First-principles data

[LC-ωPBE] Cu2SiSe3 (space group Cc), +1.5% biaxial strain in the (100) plane: theoretical band gap = 6.04 eV
[HSE06] Ti2ZrSe5Te (space group P3m1, no. 156), under biaxial strain of +3% in the (0001) plane: theoretical band gap = 0.00 eV
[rVV10] VCrCl4I2 (space group C2/m, no. 12) (remark: not the ground state): highest spin magnetic moment among all atomic sites = 2.730 μ_B
[HSE06+D3] C2H6Hg (space group P2_1/c, no. 14), under 0.5 GPa: volume per atom = 10.6 Å³/atom
[HSE03] wurtzite MgTe, +3.6% shear, axes [1-100] and [11-20]: theoretical band gap = 3.04 eV; vs expt.: unstrained MgTe (β, wurtzite, P63mc): band gap 3.49 eV (direct)
[PBEsol] BaSrTi2O6 (space group Imm2, no. 44): ΔE_f = -3.27 eV/atom
[SevenNet-l3i5 (machine-learned potential)] SrCd5Bi4 (space group P-3m1, no. 164): volume per atom = 32.0 Å³/atom
[PBEsol] Ca2CuGa3Al4 (space group P-4m2, no. 115): ΔE_f = -0.33 eV/atom
[HSE06] Pb3SnTe4 (space group Cmmm, no. 65): theoretical band gap = 0.78 eV
[HSE06] CrAs2Se6 (space group R3, no. 146), under biaxial strain of +1.6% in the (0001) plane: magnetic moment per atom = 0.22 μ_B/atom
[HSE06] wurtzite-derived Mg2PN3: theoretical minimum vertical band gap = 5.845 eV, hole effective mass (harmonic mean over directions) = 1.097 m_0
[HSE06] Mg8Cu5AuGe2 (space group C2/m, no. 12): N(E) within ~0.4 eV of E_F = 0.231 states/eV per atom
[PBEsol] Ra2LaOsO6 (space group Fm-3m, no. 225): magnetic moment per atom = 0.28 μ_B/atom
[PBEsol] Cr3SnO8 (space group P2, no. 3): ΔE_f = -1.86 eV/atom
[PBEsol] BaTeF6 (space group C2, no. 5) (remark: doubtful): hole effective mass (harmonic mean over directions) = 3.428 m_0
[PBEsol] GaAl3N4 (space group C2/m, no. 12): volume per atom = 8.6 Å³/atom